Within r2SCAN+rVV10, the reaction O-H* + ZrBr4 → O-ZrBr3* + HBr (first ligand exchange) on hydroxylated monoclinic HfO2(-111) surface bearing 2.3 terminal OH and 2.3 bridging OH per nm² (cell area 1.31 nm²) (remark: other bonds change too) is found to have a ZPE(TS) − ZPE(adsorbed reactants) of -0.13 eV, a change in zero-point energy from the separated reactants to the transition state of -0.11 eV and a zero-point energy correction to the reaction energy (separated reactants to separated products) of -0.13 eV.
The band of the scissor of CH2 bonded to C and N (mixed with the antisymmetric deformation of CH3 bonded to C; 2 modes per cell) at the reacting site after the step O-SiMe3* + SiH2(NEt2)2 → O-SiH2(NEt2)* + SiMe3(NEt2) (earlier: SiMe3(NMe2) binds at O-H and loses NMe2 as HNMe2) on low-cristobalite SiO2(101) (single-silanol coverage: 4.9 nm⁻²) (1.6 nm² surface cell) was studied in r2SCAN+rVV10 (remark: such values missed their lab check in r2SCAN+rVV10; the product may have lower forms), where its intensity-weighted ⟨ν̃_harm⟩ equals 1488 cm⁻¹ and its harmonic frequency with H replaced by D equals 1079 cm⁻¹.